Formula; Space group; System; Theory; Remark; Result
monoclinic ZrO2; P2_1/c; Zr-site Si (SiZr), charge +1, spin 1/2, about C1 symmetry, nucleus: O with 3 Zr at 2.08 to 2.17 Å, 2.71 Å from the atom with the most spin; HSE06 hybrid DFT; -; l = 1 component of the spin population in the atom's PAW sphere 0.023 electrons
near-interface oxygen vacancy in a-HfO2/a-In3GaZn2O8; -; 6.3 Å into the amorphous In3GaZn2O8 from interface 2, total charge +2, reaction: H in the O vacancy + H on a nearby anion → the vacancy + H2; r²SCAN + transition-state theory with a kT/h prefactor; "one path at one site in one model; not checked against measurements"; "log10 of the forward rate constant (s⁻¹) from the ZPE-corrected barrier at 125 °C -3.7; log10 of the forward rate constant (s⁻¹) from the ZPE-corrected barrier at 400 °C 3.3"
Be-substituted rocksalt MgO (4 Be_Mg per 16-f.u. cell); -; one quasi-random cell, (111) film clamped to the lattice of VN, space group P1, pseudocubic axes a ≤ b ≤ c; DFT-LDA; "not checked against measurements; for one orientation of the dopants"; "lattice parameter along the a axis 4.057 Å; b 4.070 Å; c 4.144 Å; volume per formula unit 17.09 Å3; greatest deviation of any interaxial angle from 90° 2.1 degrees"
amorphous Si3N4 surface with 4.3 NH2 nm⁻² and 4.3 NH nm⁻²; -; reaction N-H* + SiMe3(NEt2) → N-SiMe3* + HNEt2 (SiMe3(NEt2) = (diethylamino)trimethylsilane), 1.16 nm² cell; HSE06-D3(BJ)//r²SCAN+rVV10; "not checked against measurements; its edge-sharing tetrahedra may be unusually reactive; one patch of a glass that a learned potential made; the slab has a lower form"; "reaction energy before product desorption, relative to the separated reactants -1.16 eV; reaction energy to the fully separated products, referenced to the separated reactants -0.50 eV; E(separated products) − E(separated reactants), with the surface annealed -0.62 eV; E_des of the gaseous product 0.66 eV"
Cu cluster with 2 atoms on a free-standing MoS2 single layer containing V_S at one in 16 top S sites; -; lowest form found, unreacted with the surface; r²SCAN+rVV10; "this method missed its lab check; each separated part has a vacancy of its own; a much lower form may have been missed"; "binding energy per atom relative to isolated adatoms (positive = bound) -0.38 eV; adatom detachment energy (one atom, final state an isolated adatom) -0.76 eV"
bare TiN(100) slab; -; "reaction [C4H9S]* + MoOCl4 → Cl* + [C4H9S]MoOCl3 at a full inhibitor layer of butanethiol (bound by BuSH → C4H9S* + ½ H2; 5.6 per nm²), 1.78 nm² cell, gas at 10 Pa"; transition-state theory on optB88-vdW//r²SCAN+rVV10; "not checked against measurements; from a constrained structure, not a true saddle; in the adsorbed product the ligand only bridges to the surface; its electronic state is in doubt; other bonds change too; the adsorbed precursor is ionized, so this holds only at about one per cell; the products lie above the transition state; the reference layer relaxed to a lower form; the top may be a constrained point on the way into the layer; with estimated vibrations"; "log10 of the net rate per site in s⁻¹ at 250 °C, ignoring competing reactions -11.3; log10 of the net rate per site in s⁻¹ at 400 °C, ignoring competing reactions -9.2; log10 of the net rate per site in s⁻¹ at 550 °C, ignoring competing reactions -7.9"
full-Heusler ScNi2In; -; -; r²SCAN+SOC + Boltzmann transport; the same calculation in r2SCAN missed its lab check; "ρph(295 K) 14.9 μΩ cm; ρph(373 K) 19.0 μΩ cm; ρph(673 K) 34.7 μΩ cm"
amorphous InGaZnO4 with 6.9 OH per nm²; -; "Cl atom (bonded to Hf; accepting an H bond from O; Cl-Hf 2.54 Å; one of 3 alike) of intact adsorbed HfCl4, coverage 0.86 per nm²"; PBEsol ΔSCF on r²SCAN+rVV10 geometries; "its lab check passed, but had no case like this; one small patch, and a learned potential made the glass; the surface is metastable, as it has a lower form; a bond of the surface opens"; Cl 2p3/2 core-level binding energy (CLBE, from the surface's pre-adsorption vacuum level, aligned to one measured peak) 202.74 eV
amorphous 1:1:4 indium-gallium-zinc oxide; -; "Zn atom (bonded to 3 O and 1 H; to 4 O without the defect; 2.02 Å from the defect) at an O vacancy holding one H (charge +1; as H on metal; the missing O was bonded to 4 Zn; nearest metals Zn at 2.0 Å, Zn at 2.0 Å, Zn at 2.0 Å, Zn at 3.0 Å and Zn at 3.4 Å)"; r2SCAN meta-GGA; "not checked against measurements; a learned potential made the glass; without the cell's charged background, about 0.2 eV higher per unit of positive charge; with the core hole its sign may differ"; "initial-state Zn 1s core-level binding energy shift relative to the Zn average in the defect-free film 0.95 eV; initial-state zinc 1s core-electron binding energy minus that of the same atom without the defect 0.75 eV"
NiSi; Pnma; Si-site Mn (MnSi); optB86b-vdW on r²SCAN geometries; not checked against measurements; heat of solution of manganese (references: bulk Mn and bulk Si) 1.36 eV
a C dangling bond (backed by three Si) near the interface of SiO2 on 4H-SiC(1-100); -; 1.4 Å into the 4H-SiC from interface 2; HISS; "one site in one model; shallow levels aren't counted"; "most stable defect charge state at the valence-band edge of 4H-SiC 0.00 e; stable defect charge in the n-type limit (EF = E_CBM) of 4H-SiC -1 e"
gas-phase dissociative ionization e⁻ + BH3(NCMe) → BH2(NCMe) + H⁺ + 2 e⁻; -; NCMe: acetonitrile; r²SCAN-D4//ωB97X-D3(BJ); not checked against measurements; Eth (thermochemical, 0 K) 16.58 eV